Calculated properties

Formula; Symmetry; Functional; Result
Ra2PdO3; Immm; r2SCAN meta-GGA; "nearest-neighbour bond length d(Pd–O) 2.06 angstrom; nearest-neighbour bond length d(Ra–O) 2.78 angstrom"
LiTi2N3; Immm; r2SCAN meta-GGA; "m*_DOS (electrons) 0.56 mₑ; effective density of states in the conduction band at 300 K 1.1e+19 cm^-3; spacing of the two lowest CBs 0.87 eV; hole eff. mass 0.31 mₑ; m*_DOS,h 0.40 mₑ; 300 K effective density of valence-band states N_V 6.4e+18 cm^-3"
Sr6CuGa; Amm2; r2SCAN meta-GGA; "magnetization 0.017 T; electron spin polarisation at ε_F 11 %"
NiRu2Pt; Pmm2; r2SCAN meta-GGA; resistivity–mean free path product along the worst axis 11.9 ×10⁻¹⁶ Ω m²
Fe2CoGe; F-43m; r2SCAN meta-GGA; "imaginary part of the interband dielectric function at 3 eV 15; imaginary part of the interband dielectric function at 5 eV 6.8"
LiSnO(AsO4); C2/c; HSE06 hybrid DFT; calculated band gap E_g 4.13 eV
Li2Ni3GaO8; C2/m; r2SCAN+U shifted to the HSE06 gap; "n_∞ 2.45; high-frequency relative permittivity 6.02; optical constant n at 589 nm 2.70; optical anisotropy Δn in the long-wavelength limit 0.202; double refraction for 589 nm light 0.245; photon energy at which the direct absorption coefficient reaches 1 μm⁻¹ 2.33 eV"
SrGd2Al2O7; I4/mmm; r2SCAN meta-GGA; "O 2p electron count per atom (filled states) 5.1; band center ε_2p − E_VBM of occupied O states -2.10 eV"
LaAuSnTe3; Cmcm; r2SCAN + SOC; "hole-band spin splitting 0.00 meV; spin-splitting parameter α of the valence band 0.00 eV Å; CB spin splitting 0.00 meV; spin-splitting coefficient α for conduction electrons 0.00 eV Å"
Sr4VMoO8; C2/m; r2SCAN+U shifted to the HSE06 gap; photon energy at which the direct absorption coefficient reaches 10 μm⁻¹ 1.83 eV
LiTbW2O8; P2/c; r2SCAN meta-GGA; volume per atom 12.2 Å³ per atom
Na2RhNpSe4; P2/m; r2SCAN shifted to the HSE06 gap; "calculated energy difference ΔE (absorption onset minus band gap) 0.15 eV; photon energy at which the direct absorption coefficient reaches 10 μm⁻¹ 1.00 eV; direct-transition absorption coefficient α(589 nm) 16 per μm; photovoltaic efficiency limit of a 0.5 μm film from direct optical transitions 20.9 %"
BaMgNiH4; P213; HSE06 hybrid DFT; calculated band gap E_g 2.45 eV
Ag2Au5Al; Pbam; r2SCAN meta-GGA; "unscreened Drude plasma energy 6.58 eV; lowest of the three principal unscreened plasma energies 6.01 eV; LSPR quality factor −ε′/ε″ (λ = 633 nm) 1.5; solar absorptance of an opaque sample 21 %; visible transmittance T_vis at a film thickness of 10 nm 37 %; width of the hyperbolic frequency range 0.00 eV"
Mg3TiPd4; P4/mmm; r2SCAN meta-GGA; "shear modulus μ 21.4 GPa; modulus of elasticity 60.0 GPa; Poisson's coefficient ν 0.40; theoretical density 7.15 g cm⁻³; bulk modulus B 104 GPa; universal elastic anisotropy index 33"
CaY2Au3; P4/mmm; r2SCAN meta-GGA; "reflectance at a wavelength of 450 nm 28 %; reflectance at a wavelength of 550 nm 43 %; reflectance at a wavelength of 633 nm 62 %; reflectance at a wavelength of 650 nm 65 %"